The recoil ejection of S from the surface of GaAs(100)-(2×2), ending in As-S pairs (kick along the outward normal to S, 2 S-Ga and 1 S-As bonds to the surface, 0.35 Å below the highest atom, 1.28 nm² cell at 0 K, one trajectory at 7.263 eV recoil) was studied in r2SCAN molecular dynamics, where its force pulling the S atom back toward the surface at 8.2 fs equals 2.09 eV/Å, its force pulling the S atom back toward the surface at 17.11 fs equals 3.09 eV/Å, its force pulling the S atom back toward the surface at 25.59 fs equals 3.26 eV/Å, its force pulling the S atom back toward the surface at 37.97 fs equals 2.45 eV/Å, its force pulling the S atom back toward the surface at 53.56 fs equals 0.87 eV/Å and its force pulling the S atom back toward the surface at 71.24 fs equals 0.64 eV/Å.
The recoil ejection of S from the surface of S-substituted reconstructed clean monoclinic HfO2(001), with 0.9 S per nm² on O sites (outermost surface S, 3-fold coordinated to Hf, one run after a 8.566 eV kick straight out along the normal, lateral cell area 1.06 nm², 0 K) was studied in r2SCAN molecular dynamics, where its force pulling the S atom back toward the surface at 7.62 fs equals 2.71 eV/Å, its force pulling the S atom back toward the surface at 15.91 fs equals 3.88 eV/Å, its force pulling the S atom back toward the surface at 23.9 fs equals 3.83 eV/Å, its force pulling the S atom back toward the surface at 35.81 fs equals 2.88 eV/Å, its force pulling the S atom back toward the surface at 51.76 fs equals 1.05 eV/Å and its force pulling the S atom back toward the surface at 69.76 fs equals 0.74 eV/Å.
Within r2SCAN molecular dynamics, the recoil ejection of S from the surface of initially clean Cu(111) with 4.6 S atoms added per nm² (outermost surface S, 3-fold coordinated to Cu, one run after a 4.938 eV kick straight out along the normal, lateral cell area 0.66 nm², 0 K) is found to have a force pulling the S atom back toward the surface at 9.9 fs of 3.42 eV/Å, a force pulling the S atom back toward the surface at 22.65 fs of 3.25 eV/Å, a force pulling the S atom back toward the surface at 41.25 fs of 1.45 eV/Å, a force pulling the S atom back toward the surface at 66.42 fs of 0.83 eV/Å and a force pulling the S atom back toward the surface at 108.89 fs of 0.31 eV/Å.